Calculated properties

Cd3HgS3Te in P3m1 | r2SCAN | cell volume per atom 28 Å³ per atom
Sn3Si3N8 in Pm | PBEsol | cell volume per atom 13 Å³ per atom
MnPt5Zn4 in P4/mmm | PBEsol (remark: without LO-TO splitting) | top zone-centre optical mode 252 1/cm
Cd4HgTe6Zn in P3m1, +1% uniaxial strain parallel to [0001] | B3LYP | calculated Eg 1.3 eV